{"formula": "LiCuZr4Sb6", "sg": "I-42m", "xc": "vdW-DF-cx", "V/N [A^3/atom]": 22.4}
{"formula": "trigonal ordered InSe0.75S0.25", "sg": "P3m1, No. 156", "xc": "PBE+D3(BJ)", "lowest zone-centre optic mode frequency (negative when imaginary) [cm-1]": 18.03}
{"formula": "tetragonal ordered Hf0.5Zr0.5C", "sg": "P4/mmm, No. 123", "xc": "r2SCAN", "elastic stiffness constant C33 [GPa]": 503.6, "elastic stiffness constant C44 [GPa]": 177.6, "Poisson's ratio (Hill)": 0.196, "longitudinal sound speed in the polycrystalline material [km/s]": 7.136, "speed of sound (shear waves, polycrystal) [km/s]": 4.388, "Debye temperature derived from elastic moduli [K]": 617.0}
{"formula": "rhombohedral AlGaIn2Se6", "sg": "R3, No. 146", "xc": "PBEsol", "remark": "doubtful", "density of states within about 0.2 eV of the Fermi energy [states/eV per atom]": 0.019}